First-principles data

SrAlB2O6 [R-3] by MN12-L => N(E) within ~0.2 eV of E_F 0.745 states/eV per atom
CuNb7 [No. 139] by r²SCAN => N(E) within ~0.2 eV of E_F 0.985 states/eV per atom
Co4NbPt [No. 216], (001)-plane biaxial strain: -1.5% by LDA => magnetic moment per atom 0.58 μB per atom
AgCoNi [No. 156], in the unit cell of CoNiCu by GGA-PBEsol => N(E) within ~0.2 eV of E_F 1.028 states/eV per atom, average electron speed at the Fermi level 3.071 10⁵ m/s, spin polarisation in the vicinity of the Fermi level -69.55 %, max. atomic spin moment m_s 1.496 Bohr magnetons